DFT results

* *CH3C(O)2CHC(CH)O + *O → *CH3C(O)2CHC(C)O + *OH on Mo(110): harmonic transition-state theory on rev-vdW-DF2 (remark: this method missed its lab check on barriers) log10 of the forward rate constant in s⁻¹ (200 °C, per site at unit coverages) -1.0, log10 of the forward rate constant in s⁻¹ (300 °C, per site at unit coverages) 1.4, log10 of the forward rate constant in s⁻¹ (400 °C, per site at unit coverages) 3.2, log10 of the backward rate constant in s⁻¹ (300 °C, per site at unit coverages) 8.6
* the reaction Ru(EtCp)(dmpd)* + H* → Ru(dmpd)* + EtCpH* on Ru(0001) precovered with 10.1 H per nm², 1.59 nm² cell, EtCpH: 1-ethylcyclopentadiene, dmpd: 2,4-dimethylpentadienyl: harmonic transition-state theory on optB88-vdW//rev-vdW-DF2 (remark: the same calculation in rev-vdW-DF2 missed its lab check on clean surfaces' barriers; the search may have missed a lower arrangement of the layer; only an estimate, as no saddle converged; may be too fast, as any rise to the separated fragments isn't counted) log10 of the forward rate constant in s⁻¹ (200 °C, per site at unit coverages) -5.0, log10 of the forward rate constant in s⁻¹ (300 °C, per site at unit coverages) -1.7, log10 of the forward rate constant in s⁻¹ (400 °C, per site at unit coverages) 0.6